First-principles data

compound & system & method & remark & result \\
\hline
gas-phase reaction AlMeCl2(C2H4) → AlMeCl2 + C2H4 & - & ωB97M(2)//PBE0-D3(BJ) & this method missed its lab check & bond dissociation enthalpy, ΔH_298 41.5 kJ/mol \\
hydrogenated amorphous silicon nitride (SiN:H) with 20% H (modelled as Si44N62H26) & reaction Si-N + NH3 → Si-NH2 + H-N of one molecule with one Si-N bond, at one 1.71 Å bond picked as typical, with the attacked Si bonded to 4 N, and the leaving N to 3 Si at angles of 111° and 131° to the bond & transition-state theory on r²SCAN+rVV10 & not checked against measurements; the glass is a bond-switching model; may be several orders of magnitude too high; the attacked bond doesn't fully break; no tunnelling or back reaction & base-10 logarithm of the unimolecular rate constant in s⁻¹ for reaction of the pre-reactive complex at 25 °C -25.1; base-10 logarithm of the per-bond reaction rate in s⁻¹ under equilibrium with the gas phase (p = 1 bar, T = 25 °C) -52.2 \\
polar orthorhombic Hf$_{0.5}$Zr$_{0.5}$O$_{2}$ (space group 29) with a cation-site Ce fraction of 6.25% & epitaxially strained to the (111) plane of the polar phase at +2% biaxial strain, in its own lowest-energy orientation, single Hf$_{15}$Zr$_{15}$Ce$_{2}$O$_{64}$ SQS & DFT-r2SCAN & not checked against measurements & relative energy (polar Pca2_1 film = 0) 0.0 meV per formula unit \\
pre-reactive complex for the silylation reaction RhCl(PF3)2 + Si2H6 → Rh(SiH3)(PF3)2 + SiH3Cl in the gas phase & singlet state & ωB97X-D3(BJ) & - & r(Si–Cl) for the bond made in the reaction 4.40 Å; Si-Cl Mayer bond order (bond formed by the reaction) 0.05 \\
bond-breaking step H$_{2}$O* → OH* + hydrogen adatom on molybdenum (110) with a preadsorbed CH$_{2}$CHCH$_{2}$ density of 2.7 nm⁻² & slab cell with a surface area of 1.12 nm² & optB88-vdW//rev-vdW-DF2 & the same calculation in rev-vdW-DF2 missed its lab check on clean surfaces' barriers & energy barrier for the surface reaction from the adsorbed initial state 0.34 eV; reverse activation energy relative to the separately adsorbed products 1.76 eV; coverage-induced shift of the transition-state energy from its clean-surface value, both relative to the gas phase 0.08 eV \\
free pair of neutral nickel and cadmium atoms & lowest-energy state found, zero impact parameter, as a function of c.m. collision energy & scalar-relativistic PBE0 & not checked against measurements & internuclear separation at closest approach for E = 1 eV 2.001 Å; internuclear separation at closest approach for E = 3 eV 1.847 Å; internuclear separation at closest approach for E = 10 eV 1.605 Å; internuclear separation at closest approach for E = 30 eV 1.360 Å; internuclear separation at closest approach for E = 100 eV 1.089 Å; internuclear separation at closest approach for E = 300 eV 0.843 Å \\
amorphous InGaZnO_x (In/Ga/Zn molar ratio 1/3/2) & O atom (bonded to 1 In, 2 Ga and 1 Zn; 2.83 Å from the defect) at an O vacancy holding one H (charge +1; as H on metal; the missing O was bonded to 3 Ga and 1 Zn; nearest metals Ga at 1.8 Å, Ga at 2.2 Å, Ga at 2.3 Å, Zn at 2.3 Å and Ga at 2.9 Å) & DFT-r2SCAN & not checked against measurements; a learned potential made the glass; without the cell's charged background, about 0.2 eV higher per unit of positive charge; with the core hole its sign may differ & initial-state oxygen 1s core-electron binding energy minus its mean value in the film without defects 0.53 eV; initial-state ΔBE(O 1s) vs. the same atom without the defect 0.24 eV \\
the reaction CH3CHO* → CH3CO* + H* on Cu(111) & - & harmonic transition-state theory on RPBE//rev-vdW-DF2 & the reactant is unbound in this method, so this means little & log10 k$_{fwd}$ (s⁻¹) at 200 °C 1.8; log10 k$_{fwd}$ (s⁻¹) at 300 °C 3.6; log10 k$_{fwd}$ (s⁻¹) at 400 °C 4.9 \\
the reaction Al(hfac)(CH3)2* → Al(CH3)2* + hfac* on Rh(111) & hfac: hexafluoroacetylacetonate & harmonic transition-state theory on rev-vdW-DF2 & this method missed its lab check on barriers; a bond is so stretched that an adsorbate may be little more than its pieces; DFT didn't follow the whole path & log10 k$_{fwd}$ (s⁻¹) at 200 °C 2.6; log10 k$_{fwd}$ (s⁻¹) at 300 °C 4.6; log10 k$_{fwd}$ (s⁻¹) at 400 °C 6.0 \\
gas-phase ion-pair formation e⁻ + RuEt → Ru⁻ + C2H5⁺ + e⁻ & - & r²SCAN-D4//ωB97X-D3(BJ) & not checked against measurements; a species has a lower, rearranged form; an atom's spin-orbit lowering may be too small & 0 K thermochemical threshold energy 9.54 eV \\
polar orthorhombic (Pca2_1) HfO$_{2}$, Sn on 3.12% of cation sites, uncompensated O vacancies on 3.12% of O sites & zero stress, single Hf$_{31}$SnO$_{62}$ SQS, single domain, axis 1 ∥ long axis, axis 3 ∥ P (fluorite reference) & DFT-PBEsol & not checked against measurements & stiffness tensor element c$_{11}$ 366 GPa; stiffness tensor element c$_{22}$ 369 GPa; stiffness tensor element c$_{33}$ 373 GPa; stiffness tensor element c$_{23}$ 122 GPa; stiffness tensor element c$_{13}$ 111 GPa; stiffness tensor element c$_{12}$ 139 GPa \\
CCCHCC* dissociation into CHCC* + C2* on ScSi(010) with a mixed Sc/Si termination (c < a < b) & - & optB88-vdW//rev-vdW-DF2 & not checked against measurements; the program warned about an electronic state & surface reaction energy ΔE, each adsorbate in its own cell -0.17 eV \\
gas-phase reaction Pd(PMe3)2 → Pd(PMe3) + PMe3 & - & PBE0-D3(BJ) & not checked against measurements & bond dissociation enthalpy, ΔH_298 160.4 kJ/mol; entropy of reaction, ΔS$_{rxn}$ (T = 298 K, P = 1 bar) 151 J/(mol K) \\
amorphous Ga-Zn mixed oxide with a molar Ga-to-Zn ratio of 1:5 & Zn atom (neighbours O at 1.84, 1.90 and 1.92 Å; nearest metal Zn at 2.97 Å), quenched structure 2, no defects & LAK ΔSCF on r²SCAN geometries & not checked against measurements; a learned potential made the glass & E$_{B}$(Zn 2p) − ⟨E$_{B}$(Zn 2p, defect-free film)⟩ 0.41 eV \\
slab model of the orthorhombic Pbcn Hf$_{0.5}$Zr$_{0.5}$O$_{2}$ (110) surface (free-standing, 3 cation layers) & indexing cell: 5.0 × 5.7 × 5.2 Å, cation order: alternating Hf/Zr planes, adsorbates: none & HSE06 on r²SCAN+rVV10 geometries & not checked against measurements; the k-mesh can miss a band edge & electron affinity from the bulk CBM, averaged over both surfaces 1.33 eV \\
Si & Cd interstitial defect, charge +1, spin 1/2, about Td symmetry, nucleus: Si with 4 Si at 2.35 to 2.36 Å, 4.55 Å from the atom with the most spin, mean of 12 alike & DFT-HSE06 & this charge is never the stable one; probably depends on the cell's size & site spin magnetisation (Voronoi-cell integration) 0.010 electrons; PAW-sphere p spin population of the atom 0.002 electrons \\
*AlH$_{3}$F → *AlH$_{3}$ + *F over Ru(0001) & - & harmonic transition-state theory on RPBE//rev-vdW-DF2 & - & log10 k$_{fwd}$ (s⁻¹) at 200 °C -9.8; log10 k$_{fwd}$ (s⁻¹) at 300 °C -5.8; log10 k$_{fwd}$ (s⁻¹) at 400 °C -3.0; lg(k$_{rev}$/s⁻¹) at 300 °C, site-normalised, unit coverages 11.3 \\
aqueous half-reaction [Cu(NO3)(H2O)5]⁺ + e⁻ ⇌ [Cu(NO3)(H2O)3] + 2 H2O & ligand, in any protonation state: nitrate & r²SCAN-D4/SMD//B3LYP-D4 with 12 explicit outer waters & the method's mean absolute error on like measurements is 0.30 V & standard electrode potential vs SHE 0.07 V \\
amorphous In-Ga mixed oxide with a molar In-to-Ga ratio of 3:1 & H atom (neighbours Ga at 1.61 Å (which has 3 O), In at 2.06 Å (5 O); nearest O at 2.55 and 2.69 Å) at an O vacancy holding one H (charge +1; as H on metal; the missing O was bonded to 1 In and 2 Ga; nearest metals Ga at 1.8 Å, Ga at 2.2 Å, In at 2.3 Å, In at 3.2 Å and Ga at 3.2 Å) & HSE06 on r²SCAN geometries & such values missed their lab check, which had only other elements; a learned potential made the glass & ²H quadrupolar coupling constant (C_Q) 0.066 MHz; η$_{Q}$ 0.35 \\
gas-phase reaction Ag(OMe) → AgH + HCHO & - & ωB97M-V//PBE0-D3(BJ) & not checked against measurements & reaction enthalpy at 298 K 40.1 kJ/mol; ΔG (298 K, 1 bar) 2 kJ/mol; ΔG (500 K, 1 bar) -24 kJ/mol; ΔG (700 K, 1 bar) -51 kJ/mol \\
reaction Ir(EtCp)(cod)(g) + 9/2 CH3CH(CH3)OH(g) → Ir(s) + 9/2 CH3C(CH3)O(g) + 15/2 C2H4(g) & cod: 1,5-cyclooctadiene & ωB97M-V with measured sublimation enthalpies & this method missed its lab check & Δ$_{r}$H(298 K) 5.19 eV \\
Si0.5Ge0.5(100)-(2×1), with one H on each dimer atom & etch step (*Ge)(*GeH)(*Si)Si(OH) + H2O(g) + H2O(g) → (*GeH)(*Si)Si(OH)2 + *GeH + H2O(g) (H2O breaking the Si-Ge back bond, with a second H2O as the proton's relay), at the Si that starts bonded to O at 1.66, Si at 2.36, Ge at 2.40 and Ge at 2.47 Å, whose 2.40 Å bond breaks, 1.22 nm² cell & HSE06-D3(BJ)//r²SCAN+rVV10 with a ωB97M-V cluster correction & not checked against measurements; one random arrangement of the alloy & ΔE$_{ads}$ of the co-adsorbed reactant pair (negative if favorable) -0.87 eV; energy of the separated products relative to the separated reactants -0.20 eV; final-state energy relative to the separated reactants (products still adsorbed) -0.60 eV; desorption energy of the gas-phase product 0.40 eV \\
Langmuir–Hinshelwood step H$_{2}$* + Cl* → HCl* + H* on Al/Ir-terminated IrAl(110) & - & rev-vdW-DF2 & not checked against measurements & surface reaction energy ΔE, each adsorbate in its own cell 0.18 eV \\
gas-phase protolysis Ru(C2H5)Cp(CO)2 + HI → RuCpI(CO)2 + C2H6 & - & ωB97M-V//ωB97X-D3(BJ) & - & Eckart tunnelling correction κ for the highest-energy TS at 100 °C 3.1; Eckart tunnelling correction κ for the highest-energy TS at 200 °C 1.9; Eckart tunnelling correction κ for the highest-energy TS at 300 °C 1.5; Eckart tunnelling correction κ for the highest-energy TS at 400 °C 1.4 \\
unsupported (001) nanosheet comprising 5 cationic layers of t-HfO$_{2}$ (P42/nmc) & Miller indices referred to a 3.6 × 3.6 × 5.2 Å cell, clean surface & r²SCAN+rVV10 & not checked against measurements; it may have no barrier to the lower form; only metastable & longitudinal surface stress along the 5.04 Å edge of the surface cell (negative if compressive) 2.26 N/m; surface stress component perpendicular to the 5.04 Å axis (positive in tension) 2.26 N/m; absolute shear surface stress along the 5.04 Å lattice vector 0.03 N/m \\
antiparallel bilayer SnSe$_{2}$ halfway between the AbC AcB and AbC BaC stackings & bottom-up stacking notation, uppercase anions, clamped-ion calculation in an external out-of-plane field D/ε0 (up is positive) & DFT (LDA) & not checked against measurements & stacking energy with respect to AbC AcB at 2 V/nm 32.34 meV per unit cell \\
dissociative electron ionisation of an isolated AsOF molecule into AsO⁺, atomic fluorine and 2 outgoing electrons & - & CCSD(T)//ωB97X-D3(BJ) & not checked against measurements & 0 K thermochemical threshold energy 13.11 eV \\
amorphous Ga-Zn mixed oxide with a molar Ga-to-Zn ratio of 5:1 & Ga atom (neighbours O at 1.89, 1.89, 1.91 and 1.93 Å; nearest metal Ga at 3.03 Å; 4.75 Å from the defect) at an O vacancy (charge +1; the missing O was bonded to 2 Ga and 1 Zn; nearest metals Ga at 1.7 Å, Ga at 2.5 Å, Zn at 2.8 Å, Ga at 3.4 Å and Ga at 3.6 Å) & DFT-r2SCAN & not checked against measurements; a learned potential made the glass; it may ionize in a larger cell; this method's Ga and In couplings were 30 to 70% too small in two measured radicals; the isotropic part lacks core polarization; this form is never the stable one in HSE06 & a$_{iso}$ for ⁶⁹Ga 710 MHz; principal value of A(⁶⁹Ga) with the smallest magnitude 685 MHz; principal ⁶⁹Ga hyperfine coupling constant of intermediate magnitude 688 MHz; ⁶⁹Ga hyperfine coupling A$_{zz}$ (largest-magnitude principal value) 757 MHz \\
amorphous In-Ga-Zn oxide (In:Ga:Zn = 4:2:3) & In atom (bonded to 5 O; to 6 O without the defect; 2.44 Å from the defect) at an O vacancy (charge +2; the missing O was bonded to 2 In and 1 Zn; nearest metals Zn at 2.0 Å, In at 2.4 Å, In at 2.6 Å, In at 3.1 Å and Zn at 3.1 Å) & DFT-r2SCAN & not checked against measurements; a learned potential made the glass; without the cell's charged background, about 0.2 eV higher per unit of positive charge; with the core hole its sign may differ & initial-state indium 1s core-electron binding energy minus its mean value in the film without defects 0.31 eV; initial-state ΔBE(In 1s) vs. the same atom without the defect 0.24 eV \\
B3 AlP & Be replacing Al, q = -1, defect density 1×10²⁰ cm⁻³, without phonon-carrier scattering & HSE06 (partly with r²SCAN force constants) + T-matrix and Boltzmann transport & the same calculation in r2SCAN missed its lab check on dopants that give free carriers & ⟨τ$_{ph}$-def⁻¹⟩ at 1 THz (mass difference only) 0.015 ns⁻¹; ⟨τ$_{ph}$-def⁻¹⟩ at 1.5 THz (mass difference only) 0.078 ns⁻¹; ⟨τ$_{ph}$-def⁻¹⟩ at 2 THz (mass difference only) 0.27 ns⁻¹; ⟨τ$_{ph}$-def⁻¹⟩ at 3 THz (mass difference only) 1.8 ns⁻¹; ⟨τ$_{ph}$-def⁻¹⟩ at 4 THz (mass difference only) 9.1 ns⁻¹; ⟨τ$_{ph}$-def⁻¹⟩ at 6 THz (mass difference only) 43 ns⁻¹ \\
an isolated pair of neutral H and Sb atoms & lowest electronic state found, relative to the separate atoms & scalar-relativistic MP2 & not checked against measurements & interatomic potential at 0.25 Å 675.4 eV; interatomic potential at 0.3 Å 456.6 eV; interatomic potential at 0.35 Å 316.0 eV; interatomic potential at 0.4 Å 223.8 eV; interatomic potential at 0.45 Å 162.5 eV; interatomic potential at 0.5 Å 120.8 eV \\
W(110) (clean surface) & reaction AlMe2(OiPr) → AlC4H10O* + CH3* (AlMe2(OiPr) = isopropoxodimethylaluminium) at a full inhibitor layer of bis(dimethylamino)dimethylsilane (bound by SiMe2(NMe2)2 → SiC4H12N* + C2H6N*; 1.3 per nm²), in-plane cell area 1.48 nm² & r²SCAN+rVV10 & not checked against measurements; from a constrained structure, not a true saddle; the top may be a constrained point on the way into the layer & E$_{TS}$ relative to the separated reactants 0.07 eV; ΔE‡ shift of the TS level by the inhibitor (inhibited − uninhibited, best site on each) 3.05 eV \\